DFT results

trigonal InAlAsSb (space group No. 156), +1% [112̄0] uniaxial strain, lateral dimensions fixed; PBEsol; softest optical mode frequency at q = 0 (negative if unstable): 30.04 cm^-1